Calculations on monoclinic Ag₄Sn (space group C2/m) ((100) biaxial strain, ε = +3.6%) with optB88-vdW yield a density of states N(E) averaged over approximately EF ± 0.2 eV of 0.267 states/eV per atom. Calculations on Sr2Sc2O5 (space group P4/mmm) with SevenNet-0 (machine-learned potential) yield an enthalpy of formation of -3.19 eV atom⁻¹.